Compound & Symmetry & System & Theory & Remark & Result \\
\hline
rhombohedral ZnInGaO$_{4}$ (indium gallium zinc oxide) & R3m, rhombohedral & Co$_{Zn}$, ordered configuration, +1 charge state, 4 unpaired spins, carrier scattering excluded, defect density 1e20 cm⁻³ & r2SCAN + T-matrix and Boltzmann transport & this method missed its lab check on dopants that give free carriers; the defect's scattering is probably a little low; leaves out scattering by the defect's spin or reorientation; the change in the bonds probably reaches beyond the atoms calculated; the real, disordered material conducts heat much less well & mean phonon-defect scattering rate τ⁻¹ at 0.5 THz from the force-constant perturbation V$_{K}$ alone 0.0035 ns⁻¹; mean phonon-defect scattering rate τ⁻¹ at 1 THz from the force-constant perturbation V$_{K}$ alone 0.072 ns⁻¹; mean phonon-defect scattering rate τ⁻¹ at 1.5 THz from the force-constant perturbation V$_{K}$ alone 0.61 ns⁻¹; mean phonon-defect scattering rate τ⁻¹ at 2 THz from the force-constant perturbation V$_{K}$ alone 3.2 ns⁻¹; mean phonon-defect scattering rate τ⁻¹ at 3 THz from the force-constant perturbation V$_{K}$ alone 31 ns⁻¹; mean phonon-defect scattering rate τ⁻¹ at 4 THz from the force-constant perturbation V$_{K}$ alone 22 ns⁻¹ \\
half-monolayer (2×1) phase of O in triply coordinated sites on W(110) & - & C atom (in C5MoO5; bonded to O and Mo; one of 5 alike) of reacted Mo(CO)6 (split into C5MoO5 (on O) and CO (on W)), surface concentration Γ = 0.88 nm⁻² & r2SCAN+rVV10 & other products may be lower & length of the C–O bond 1.14 Å; length of the C–Mo bond 2.08 Å; height above the topmost non-hydrogen atom of the adsorbate-free surface 2.6 Å \\